Within r2SCAN meta-GGA, Ba4ZrO6 (R-3c) is found to have a conduction-band effective mass of 5.70 m_e.
Within r²SCAN+U, BaLa₂CoO₅ (No. 71) is found to have a conduction-band effective mass of 0.92 m_e.
Within r²SCAN+rVV10, LiBaBiS₃ (No. 11) is found to have a conduction-band effective mass of 0.44 m_e.
Within r²SCAN+U, NaV₆O₁₁ (No. 36) is found to have a conduction-band effective mass of 9.80 m_e.
Within r²SCAN+U, cesium tetrafluoromanganate(II) (No. 139) is found to have a conduction-band effective mass of 0.45 m_e.
Within r²SCAN+rVV10, C₁₃H₁₈N₆O (No. 2) is found to have a conduction-band effective mass of 6.20 m_e.
Fr₃Li₂F₅ (No. 42) was studied in r2SCAN meta-GGA, where its conduction-band effective mass equals 0.42 m_e.
copper(II) orthovanadate (No. 14) was studied in r2SCAN meta-GGA, where its conduction-band effective mass equals 14.00 m_e.
Within r2SCAN meta-GGA, Pb₂TeO₆ (No. 163) is found to have a conduction-band effective mass of 0.45 m_e.
Within r²SCAN+rVV10, C₁₂H₄Cl₈CrN₂ (No. 15) is found to have a conduction-band effective mass of 6.20 m_e.
Within r²SCAN+rVV10, Mg₂GeTe₄ (No. 62) is found to have a conduction-band effective mass of 0.37 m_e.
Within r²SCAN+rVV10, Sc(SeH)Se (No. 31) is found to have a conduction-band effective mass of 1.10 m_e.
NaIrPbH6 (F-43m) was studied in r2SCAN meta-GGA, where its conduction-band effective mass equals 0.50 m_e.
K₂CuBr₄ (No. 123) was studied in r²SCAN+rVV10, where its conduction-band effective mass equals 7.90 m_e.
Within r²SCAN+U, Ni₅O₈ (No. 12) is found to have a conduction-band effective mass of 1.80 m_e.
Eu₃MgTa₂O₉ (No. 164) was studied in r2SCAN meta-GGA, where its conduction-band effective mass equals 0.59 m_e.